Calculated properties

Ba2SSe in R-3m
functional: DFT-HSE06
calculated band gap: 2.85 eV

trigonal calcium magnesium vanadium iodide CaMgVI6 in P312, biaxial ε_∥ = -1%, (0001) plane
functional: r2SCAN+rVV10
net moment: 0.33 μB/atom

monoclinic intermetallic TaWIr10 in C2/m
functional: DFT-PBEsol
volume: 14.4 Å³/atom

Ti3Mo2 in R-3m, -1% biaxial strain in the (0001) plane
functional: MACE-MPA-0 (machine-learned potential)
volume: 16.0 Å³/atom

rhombohedral GaInSSe2 in R3m
functional: r2SCAN+D3(BJ)
energy of formation: -0.76 eV/atom

tetragonal intermetallic VPd2Zn in P4/mmm
functional: DFT-r2SCAN
remark: without LO-TO splitting
top optical phonon: 269 cm-1

tetragonal yttrium titanium sulfide YTiS in P4/nmm
functional: DFT-PBEsol
elastic constant C13: 39.04 GPa
elastic constant C33: 187.9 GPa
elastic constant C44: 47.97 GPa
largest spin moment on one atom: 0.356 μB
Poisson's ratio (Hill average): 0.278

ScInTe3 in P21/m
functional: optB88-vdW
mean electron mass: 0.53 m_e

tetragonal Mn2CaSi2N in I4/mmm
functional: MS-PBEl
remark: not the ground state
energy of formation: -0.43 eV/atom

cubic intermetallic RuCo2Ga in Fm-3m
functional: SOGGA
energy of formation: -0.01 eV/atom

tetragonal intermetallic Ni4PtAl5 in P4/mmm
functional: DFT-HSE06
calculated band gap: 0.00 eV

tetragonal Fr2PIBr4 in I4mm
functional: DFT-PBEsol
hole mass (harmonic mean over directions): 1.930 m_e
shear modulus (Hill average): 5.70 GPa
Young's modulus (Hill average): 14.46 GPa
elastic constant C11: 16.60 GPa
elastic constant C12: 5.82 GPa
elastic constant C13: 8.41 GPa

MoRh6Sn in P4/mmm
functional: DFT-HSE06
calculated band gap: 0.00 eV

orthorhombic PbGe3Sn2S2Se4 in Amm2
functional: rev-vdW-DF2
remark: doubtful: the gap is so narrow that the bands may be inverted
hole mass (harmonic mean over directions): 0.179 m_e

tetragonal intermetallic LaAgAu2 in I4/mmm, using the LaRhAu2 cell parameters
functional: DFT (LDA)
density of states within about 0.2 eV of the Fermi level: 0.648 states/eV per atom
mean Fermi velocity: 4.670 10⁵ m/s

Ni2AuIn in P4/mmm
functional: DFT-PBEsol
bulk modulus: 171 GPa